Simulation summary

DFT (r2SCAN) run on Zn5PdSr6 in Cmmm, no. 65 finished: real part of the dielectric function at 633 nm = -3.8, Im(ε) at 633 nm = 7.4
DFT (r2SCAN) run on Ag5SeO6 in C2/m, no. 12 finished: real part of the dielectric function at 633 nm = 4.4, Im(ε) at 633 nm = 2.9
DFT (r2SCAN) run on Au7InAl2 in I4/mmm finished: real part of the dielectric function at 633 nm = -20, Im(ε) at 633 nm = 12
DFT (r2SCAN) run on Ga2Au2Sr in I4/mmm, no. 139 finished: real part of the dielectric function at 633 nm = -15, Im(ε) at 633 nm = 16
DFT (r2SCAN) run on Zn5NiHf in P4/mmm, no. 123 finished: real part of the dielectric function at 633 nm = -2.4, Im(ε) at 633 nm = 13
DFT (r2SCAN) run on AuRh8B5 in C2/m, no. 12 finished: real part of the dielectric function at 633 nm = -3.7, Im(ε) at 633 nm = 16
DFT (r2SCAN) run on ZnPd2Mg5 in Pbam, no. 55 finished: real part of the dielectric function at 633 nm = -18, Im(ε) at 633 nm = 14
DFT (r2SCAN) run on Ca3AgZn2 in P4/mmm finished: real part of the dielectric function at 633 nm = -4.6, Im(ε) at 633 nm = 4.5